We ran LAK on V$_2$MoRu [P4/mmm, #123] and found that its DOS near E$_F$ (about ±0.2 eV) is 0.382 states/eV per atom and its avg. Fermi velocity v$_F$ is 4.986 10⁵ m/s.